{"formula": "R-3m KTbS2(10-14)/P6_3/mmc molybdenum diselenide (0001) interface", "xc": "r²SCAN+rVV10", "work of separation W_sep [J m⁻²]": 0.337, "shortest interfacial contact distance [Å]": 3.44, "interface dipole barrier [eV]": -0.229}
{"formula": "indium oxybromide/tungsten diselenide van der Waals heterostructure", "xc": "r²SCAN+rVV10 with HSE06 band edges", "remark": "this method failed a lab check: barrier for holes", "valence band discontinuity ΔEv (positive if higher in WSe2) [eV]": 2.68}
{"formula": "Im-3m molybdenum(100)/Fm-3m titanium carbide (100) interface", "xc": "r²SCAN+rVV10", "work of separation W_sep [J m⁻²]": 5.22, "shortest interfacial contact distance [Å]": 2.08, "Φ(Mo) − Φ(TiC) [eV]": -0.557}
{"formula": "P4/mmm MnPd(110) on Fddd TiSi2(010), fit 3", "xc": "r²SCAN+rVV10", "work of separation W_sep [J m⁻²]": 2.89, "shortest interfacial contact distance [Å]": 2.35, "Φ(MnPd) − Φ(TiSi2) [eV]": -0.215}
{"formula": "Pm-3m LuPd(110)/P4_2/mnm magnesium bismuthate (110) interface", "xc": "r²SCAN+rVV10 with HSE06 band edges", "remark": "this method failed a lab check: a barrier's change between two metals on one substrate", "Schottky barrier to the conduction band [eV]": -1.02, "Schottky barrier to the valence band [eV]": 2.09}
{"formula": "Pnma ZrPtGe(001) on R-3m KYS2(0001)", "xc": "r²SCAN+rVV10 with HSE06 band edges", "remark": "this method failed a lab check: a barrier's change between two metals on one substrate", "Schottky barrier to the conduction band [eV]": 1.92, "Schottky barrier to the valence band [eV]": 1.33}
{"formula": "Pnma germanium selenide (001)/F-43m TaRuSb(110) heterojunction", "xc": "r²SCAN+rVV10 with HSE06 band edges", "valence band discontinuity ΔEv (positive if higher in GeSe) [eV]": 0.103, "conduction band discontinuity ΔEc (positive if higher in GeSe) [eV]": 0.188}
{"formula": "P63/mmc V2AlC(0001) on R-3c Ni3C(01-12)", "xc": "r²SCAN+rVV10", "work of separation W_sep [J m⁻²]": 4.95, "shortest interfacial contact distance [Å]": 2.23, "Φ(V2AlC) − Φ(Ni3C) [eV]": 0.343}